Computed values

| Crystal | Space group | System | Functional | Remark | Result |
|---|---|---|---|---|---|
| Sn2SSe3 | - | sheet, on the lattice of Mo2SSe3 | PBEsol | doubtful | mean density of states in a window of roughly ±0.2 eV centred on E_F 0.321 states/eV per atom |
| tetra-auricupride (AuCu) | - | under 3 GPa pressure | PBE | - | mean density of states in a window of roughly ±0.2 eV centred on E_F 0.309 states/eV per atom; ħω_p (directional average) 8.293 eV; bare in-plane plasma frequency ω_p,ab 8.329 eV; c-axis Drude plasma frequency 8.220 eV; ρ_0λ averaged over transport directions 8.276 10⁻¹⁶ Ω m²; basal-plane ρλ 7.932 10⁻¹⁶ Ω m² |
| Ta3V3GaGe | R3 | at 20 GPa | MS2 | - | mean density of states in a window of roughly ±0.2 eV centred on E_F 1.359 states/eV per atom |
| hexagonal ZrSSe | P-6m2, no. 187 | - | r²SCAN+rVV10 | doubtful | mean density of states in a window of roughly ±0.2 eV centred on E_F 0.136 states/eV per atom |
| TiTa2W3 | P2/m | +2.4% biaxial strain in the (100) plane, other dimensions held | optB88-vdW | - | mean density of states in a window of roughly ±0.2 eV centred on E_F 1.070 states/eV per atom; energy relative to the unstrained structure 30.13 meV per atom; avg. in-plane stress (+ = tension) 11.21 GPa |
| hexagonal KSn2BiF2 | P-6m2, no. 187 | under 2 GPa pressure | LDA | - | mean density of states in a window of roughly ±0.2 eV centred on E_F 0.373 states/eV per atom |
| GeVCSn | P-4m2 | - | PBE | - | mean density of states in a window of roughly ±0.2 eV centred on E_F 0.587 states/eV per atom; degree of spin polarisation around E_F 26.56 %; largest atomic spin magnetic moment 0.916 μ_B |
| monoclinic GaSbTe3 | C2/m, no. 12 | - | PBE+D3(BJ) | - | mean density of states in a window of roughly ±0.2 eV centred on E_F 0.370 states/eV per atom |
| rock-salt lutetium monobismuthide | - | ε_[111] = +1.6%, uniaxial | PBEsol | - | mean density of states in a window of roughly ±0.2 eV centred on E_F 0.153 states/eV per atom; average band velocity magnitude at E_F 7.559 10⁵ m/s; energy relative to the unstrained structure 1.387 meV per atom; uniaxial stress σ (positive in tension) 1.006 GPa |
| beta-molybdenum digermanide | I4/mmm, no. 139 | under 3 GPa pressure | WC+SOC | - | mean density of states in a window of roughly ±0.2 eV centred on E_F 0.227 states/eV per atom; average band velocity magnitude at E_F 4.012 10⁵ m/s |
| Si2CGe | R3m | +1.5% uniaxial strain along [11-20], other dimensions held | revPBE | - | mean density of states in a window of roughly ±0.2 eV centred on E_F 0.200 states/eV per atom |
| HfSnSe2Te2 | - | sheet, -3% biaxial strain in its plane | LDA | - | mean density of states in a window of roughly ±0.2 eV centred on E_F 0.260 states/eV per atom |
| Pd2AuAg | Fm-3m | on the lattice of Pd2AuIn | RPBE | doubtful | mean density of states in a window of roughly ±0.2 eV centred on E_F 0.514 states/eV per atom; average band velocity magnitude at E_F 3.429 10⁵ m/s |
| orthorhombic Bi2RuFeO6 | Pmm2, no. 25 | - | rev-vdW-DF2 | doubtful | mean density of states in a window of roughly ±0.2 eV centred on E_F 0.378 states/eV per atom; degree of spin polarisation around E_F -61.28 %; largest atomic spin magnetic moment 3.515 μ_B |
| Te | Pmma | - | vdW-DF-cx | doubtful | mean density of states in a window of roughly ±0.2 eV centred on E_F 0.555 states/eV per atom; average band velocity magnitude at E_F 11.81 10⁵ m/s |
| cubic Lu2IrNi | Fm-3m, no. 225 | - | r2SCAN | - | mean density of states in a window of roughly ±0.2 eV centred on E_F 0.478 states/eV per atom; average band velocity magnitude at E_F 6.620 10⁵ m/s |
| Sr2IrPdO6 | I4/m | - | optB88-vdW | - | mean density of states in a window of roughly ±0.2 eV centred on E_F 0.654 states/eV per atom; degree of spin polarisation around E_F 9.98 %; largest atomic spin magnetic moment 0.814 μ_B |
| hexagonal AlHg | P-6m2, no. 187 | - | PBE | - | mean density of states in a window of roughly ±0.2 eV centred on E_F 0.414 states/eV per atom; average band velocity magnitude at E_F 12.85 10⁵ m/s |
| PbCdSnTe4 | R3m | -3% uniaxial strain along [0001] | PBE | - | mean density of states in a window of roughly ±0.2 eV centred on E_F 0.546 states/eV per atom |
| Ti2AgIn | P4mm | - | r²SCAN+SOC | - | mean density of states in a window of roughly ±0.2 eV centred on E_F 0.914 states/eV per atom; average band velocity magnitude at E_F 2.757 10⁵ m/s |
| tetragonal Gd2AuSn4 | P-4m2, no. 115 | ε_[100] = -1.2%, uniaxial | PBEsol | - | mean density of states in a window of roughly ±0.2 eV centred on E_F 0.510 states/eV per atom; degree of spin polarisation around E_F -20.35 %; largest atomic spin magnetic moment 6.795 μ_B; energy relative to the unstrained structure 0.636 meV per atom; uniaxial stress σ (positive in tension) -0.663 GPa |
| cubic FeRhNi2 | F-43m, no. 216 | - | PBEsol | - | mean density of states in a window of roughly ±0.2 eV centred on E_F 1.327 states/eV per atom; average band velocity magnitude at E_F 1.750 10⁵ m/s; largest atomic spin magnetic moment 2.917 μ_B |
| MoReS4 | - | freestanding sheet | PBE | - | mean density of states in a window of roughly ±0.2 eV centred on E_F 0.554 states/eV per atom |
| Ti | Im-3m | at 2 GPa | r2SCAN | - | mean density of states in a window of roughly ±0.2 eV centred on E_F 2.166 states/eV per atom; average band velocity magnitude at E_F 3.073 10⁵ m/s; elastic stiffness c11 94.61 GPa; elastic stiffness c12 129.7 GPa; elastic stiffness c44 42.91 GPa |